DFT results

With DFT (PBE), we obtain for Pt3PdBi7Sb [R3] a heat of formation of -0.25 eV per atom.
Calculations on Pd2Pt2Cd8MgZn3 [#42] with DFT (r2SCAN) (remark: doubtful: it includes the strain energy of another functional's geometry) yield a heat of formation of -0.23 eV per atom.
With rev-vdW-DF2, we obtain for alpha-stannous selenide a heat of formation of -0.47 eV per atom. Measurements on SnSe (Pnma) find a formation enthalpy of -88.6 kJ/mol.
Calculations on zinc-blende AlAs [F-43m] with DFT (PBEsol) (remark: doubtful: it includes the strain energy of another functional's geometry) yield a heat of formation of -0.44 eV per atom. As measured, AlAs (F-43m) has a formation enthalpy of -116.3 kJ/mol (cubic, 298 K).
With MACE-MPA-0 (machine-learned potential), we obtain for ordered Ta0.5Nb0.5Ga3 [#67] a heat of formation of -0.25 eV per atom.
With DFT (PBEsol), we obtain for Sr4Ti2TaNbO12 [#139] a heat of formation of -3.16 eV per atom.
With SevenNet-l3i5 (machine-learned potential), we obtain for BaSrAlNbO6 [#139] a heat of formation of -2.85 eV per atom.
With PET-OMAD-S (machine-learned potential), we obtain for Cu2AsBr [P3m1] a heat of formation of 0.02 eV per atom.
With PW91, we obtain for TiIrO4 [#14] (remark: doubtful: it includes the strain energy of another functional's geometry) a heat of formation of -1.95 eV per atom.
With DFT-LDA, we obtain for BiSbSe3 [#160] (remark: doubtful: it includes the strain energy of another functional's geometry) a heat of formation of -0.29 eV per atom.
With DFT (PBEsol), we obtain for ScInGaN3 [#8] a heat of formation of -0.64 eV per atom.
With DFT-LDA, we obtain for ordered HgTe0.75S0.25 [#215] a heat of formation of -0.16 eV per atom.